Simulation summary

[PET-OMat-S (machine-learned potential)] manganese iron nitride (MnFe3N) [Pm-3m]: mean atomic volume = 10.7 Å3/atom
[DFT (LDA)] ruthenium iron selenide (RuFeSe4) [P2/m]: formation energy per atom = -0.49 eV atom⁻¹